Computed values

Compound  Space group  Case  Theory  Remark  Result
intermetallic La6RhSn2  P-62m, hexagonal  -  r2SCAN  -  formation energy per atom -0.7 eV per atom
intermetallic NbNi4(001) surface  Imma, orthorhombic  12.2 Å film  BEEF-vdW  -  average DOS within approximately ±0.2 eV of the Fermi level 0.762 states/eV per atom
CaZrFe4Si4 (calcium zirconium iron silicide)  P4/mmm, tetragonal  silicon-site germanium (Ge(Si)) (5-fold site), 1 in 16  PBEsol  doubtful: the cells may be in different spin or electronic states, so their differences needn't come from the stated change  average DOS within approximately ±0.4 eV of the Fermi level 0.908 states/eV per atom; spin polarization ratio near the Fermi energy -2.84 %; net spin magnetisation per cell 0.897 μ_B; maximum spin magnetic moment on a single atom 0.693 μ_B
Cd2ZnS2Te  P3m1, trigonal  neutral cadmium vacancy defect (v(Cd)) (site 1 of 4), 36-atom cell  OFR2  -  theoretical widest DOS gap near the Fermi level E_F 0.896 eV; theoretical E_LUMO − E_HOMO 0.000 eV